Calculated properties

crystal, space group, case, theory, remark, result
Pd3Co5Fe8, "Cmm2, no. 35", +1.5% biaxial strain parallel to (001), PET-OMat-S (machine-learned potential), -, cell volume per atom 13 Å³/atom
Al3CuNi2, "Pm, no. 6", -, EAM (force field), doubtful: it relaxed to a cell whose proportions differ from the given one's by over 8%, K0 81 GPa